First-principles data

pristine (111) facet of Rh, ordered monolayer of the thiol C12H26S (R-SH → RS* + ½ H2, R = dodecyl), Γ = 4.6 molecules nm⁻², 2/cell
functional: r²SCAN+rVV10 on rev-vdW-DF2 geometries
remark: this kind of calculation missed its lab check; such changes were mostly too negative
change in work function on coating: -1.67 eV

the gas-phase dissociative ionization e⁻ + Zr(SMe)4 → Zr(SMe)3⁺ (rearranged) + SMe + 2 e⁻
functional: ωB97M-V//ωB97X-D3(BJ)
remark: not checked against measurements
thermochemical threshold energy at 0 K: 9.94 eV

substitutional defect C_S in an unsupported 1T-PtS2 sheet one monolayer thick
functional: hybrid DFT (HSE06)
remark: such values missed their lab check
transition level above valence band (+1/0): -0.10 eV
transition level below conduction band (+1/0): 2.79 eV
transition level relative to the vacuum level (+1/0): -7.12 eV
transition level above valence band (0/-1): 2.30 eV
transition level below conduction band (0/-1): 0.39 eV
transition level relative to the vacuum level (0/-1): -4.72 eV

gaseous Ir(MeCp)(CO)2, name: dicarbonyl(methylcyclopentadienyl)iridium
functional: ωB97M-V//ωB97X-D3(BJ)
change in the cation's energy on relaxing from the neutral's geometry: -0.36 eV

amorphous Si3N4 with 4.3 F and 4.3 NH per nm², band of the Si-F stretch of F bonded to Si (the lower in wavenumber of 2 such; 4 modes per cell), cell covering 1.2 square nanometres
functional: r²SCAN+rVV10
remark: not checked against measurements; one small patch, and a learned potential made the glass; less sure, as it couples to atoms that were held
infrared intensity (per cell, field normal to the surface): 74 km/mol

melt-quenched amorphous InGaZnO4 (quench rate 270 K/ps), O atom (bonded to 1 In, 1 Ga and 1 Zn at 1.80 to 2.13 Å), undefected host, quenched structure no. 2
functional: r²SCAN with semicore states
remark: such values missed their lab check; a learned potential made the glass
quadrupole coupling C_Q of ¹⁷O: 5.51 MHz

oxidative attack of H2O2 on the Si–Si bond of Si(OH)3–SiH3 (a cluster representing silicon) in water, reactants plus 6 explicit H2O, etchant conc. 1 M, multistep oxidative route
functional: ωB97M-V/C-PCM//B3LYP-D4
remark: this method missed its lab check
Gibbs energy of the reactant complex relative to the separated reactants (25 °C): 13.5 kJ/mol
Gibbs energy of the intermediate relative to the separated reactants (adduct, 25 °C): 72.3 kJ/mol
Gibbs energy of the second transition state relative to the separated reactants (Si-O forms, Si-Si breaks, O-O breaks and 2 H transfers, 25 °C): 99.1 kJ/mol
Gibbs energy of the product complex relative to the separated reactants (25 °C): -543.2 kJ/mol

amorphous HfO2 surface bearing 6.7 OH groups per nm², HfI4 adsorbed on a full inhibitor layer of acetylacetone (enol) (bound by Hacac + OH* → C5H7O2* + H2O; 3.3 per nm²), cell footprint 1.19 nm²
functional: transition-state theory on r²SCAN+rVV10
remark: not checked against measurements; one patch of a glass that a learned potential made; the adsorbed precursor has a lower state, perhaps behind a barrier; with estimated vibrations
log10 of the rate constant of molecular desorption in s⁻¹ (150 °C): 12.4